DFT results

Mn4Cr3Ru [Pmmm] by SevenNet-l3i5 (machine-learned potential) -> enthalpy of formation -0.01 eV per atom